Simulation summary

Compound, Case, Method, Remark, C_Q (e²qQ/h) of ⁶⁷Zn [MHz], Quadrupolar asymmetry
amorphous InGaZnO4, "Zn atom (bonded to 3 O; to 4 O without the defect; 2.56 Å from the defect) at an O vacancy (charge 0; the missing O was bonded to 2 In and 1 Zn; nearest metals In at 1.7 Å, In at 2.0 Å, Zn at 2.6 Å, Ga at 3.4 Å and Ga at 3.7 Å)", r²SCAN, such values missed their lab check; a learned potential made the glass, 51.5, 0.33